First-principles data

Formula, Case, Method, Remark, Result
SiO₂(101) surface (α-cristobalite) bearing 4.9 OH/nm² as single silanols, "reaction O-SiH3* + O3 → O-SiH2(OOOH)* (oxidant's insertion; following O-H* + SiH3(NiPr2) → O-SiH3* + HNiPr2; the grafted Si is bonded to one O of the surface), 1.63 nm² cell", rev-vdW-DF2//r2SCAN+rVV10, not checked against measurements, "adsorption energy before reaction (negative if bound) -0.26 eV; reaction energy ΔE, separated reactants → product -3.61 eV"
"clean Si(001)-2×1, strained by +3.0% in its plane", "reaction SiH4(g) → SiH3* + H* (dissociative adsorption) at the two atoms of one dimer (bare Si and bare Si), 2.51 nm² cell", rev-vdW-DF2//r2SCAN+rVV10, not checked against measurements, "adsorption energy before reaction (negative if bound) -0.35 eV; reaction energy ΔE, separated reactants → product -2.10 eV"
otherwise H-passivated Si(001)-2×1 surface, "reaction C2H2(g) → C2H2* (addition to dangling bonds; one C atom bonds to each site) at the two atoms of one dimer (bare Ge and bare Ge), 2.36 nm² cell", ωB97M-V//r2SCAN+rVV10, not checked against measurements, "adsorption energy before reaction (negative if bound) -0.58 eV; reaction energy ΔE, separated reactants → product -2.15 eV"
Ge(100)-(2×1) surface with every surface dimer terminated by one Cl per atom, "etch step (*Ge)2GeCl2 + HCl(g) → (*Ge)GeCl3 + *GeH (HCl breaking the Ge-Ge back bond; once the site has reacted with 1 HCl), 1.28 nm² cell", RPBE//r2SCAN+rVV10, not checked against measurements; includes the strain of a crowded layer, adsorption energy before reaction (negative if bound) 0.06 eV; ΔE_rxn (separated reactants → product) 0.53 eV